We ran HSE06 on Si2CNF [P3m1, trigonal] and found that its theoretical band gap is 3.60 eV. When YNbCo [P-62m, hexagonal] is calculated with r2SCAN, the formation energy is 0.06 eV/atom. We ran r2SCAN on CaBiFeB2O7 [Cmm2, orthorhombic] and found that its magnetic moment is 0.00 μB/atom. We ran r2SCAN on Zr2Re2OsZn [Cmcm, orthorhombic] and found that its theoretical band gap is 0.00 eV. We ran r2SCAN+rVV10 on Ga3CrTe6 [C2/m, monoclinic] (remark: the magnetic order is undecided) and found that its largest atomic moment is 3.17 μB, its magnetisation is 0.12 T and its lead of parallel spins over the best other order is 0.0 meV per magnetic atom. When Nb11Ge4 [C2/m, monoclinic] (without spin polarization) is calculated with r2SCAN, the formation energy is -0.41 eV/atom. When Tl5PbSi3 [C2/c, monoclinic] is calculated with r2SCAN, the formation energy is 0.04 eV/atom. When Y4AuTe3 [Cmmm] is calculated with r2SCAN+rVV10, the density is 6.82 g/cm³, the energy above competing phases is 31 meV/atom, the cohesive energy is 5.00 eV/atom and the states at Fermi level is 0.62 per eV per atom.